Simulation summary

At the the study of doping limits (r2SCAN+rVV10, against HSE06's band edges) level, Mg2Hg2Te3Se in C2 shows an n-type pinning energy below the CBM of -0.008 eV and an E_F − E_V at the p-type doping limit of 0.24 eV.

According to r2SCAN+rVV10, Mg2VRh5B2 in P4/mbm has a shear modulus of 101 GPa and a Young's modulus (Y) of 262 GPa.

At the r2SCAN level, Fe3Pt2 in I4/mmm shows a formation energy from the elements of -0.26 eV/atom.

At the r2SCAN level, YIrGe in Pnma shows a density ρ of 10.49 g/cm³, an energy relative to competing phases of -34 meV/atom, a cohesive energy of 6.06 eV/atom and an electronic DOS g(E_F) of 0.32 per eV per atom.

According to r2SCAN+rVV10, CsY2CuS4 in Cmcm has a density ρ of 4.36 g/cm³, an energy relative to competing phases of -16 meV/atom and a cohesive energy of 5.16 eV/atom.

According to TASK, Ba4Cu2Sc2O9 in Fmmm has a computed E_g of 0.90 eV.

At the r2SCAN+rVV10 level, NdCu4Ag in F-43m shows a formation energy from the elements of -0.18 eV/atom.

At the r2SCAN level, Co2CuGe2 in Pnma shows a formation energy from the elements of 0.04 eV/atom.

According to HSE06, MnSnI4 in C2/m has a computed lowest direct bandgap of 2.78 eV.

According to r2SCAN, a neutral O vacancy in AgNiPd2O6 in Cmmm has a change in total cell magnetization due to one vacancy of 0.04 μB.

At the PBEsol level, NdZrSb in I4/mmm shows a shear modulus of 42 GPa and a Young's modulus (Y) of 107 GPa.

According to PBEsol, BaPt in P6_3/mmc has a net spin moment of 0.00 μ_B/atom.